DFT results

t-tellurium, [11-20] axis strained uniaxially by -1% / DFT (LDA) / E_strain 0.480 meV atom⁻¹ / uniaxial stress (+ tensile, − compressive) -0.377 GPa
cubic Zr3Ag [#221], -1% biaxial strain parallel to (001) / revPBE / density of states N(E) averaged over approximately EF ± 0.2 eV 1.395 states/eV per atom / mean carrier speed at the Fermi energy 2.634 10⁵ m/s / E_strain 1.707 meV atom⁻¹ / ⟨σ∥⟩ (tension positive) -1.060 GPa
ZrSi2 [Fddd], +3% biaxial strain in the (001) plane / revPBE / density of states N(E) averaged over approximately EF ± 0.2 eV 0.345 states/eV per atom
GeSi3O8 [C2/m], +0.5% biaxial strain in the (100) plane / rigid-ion Morse (force field) / E_strain 0.806 meV atom⁻¹ / ⟨σ∥⟩ (tension positive) 2.975 GPa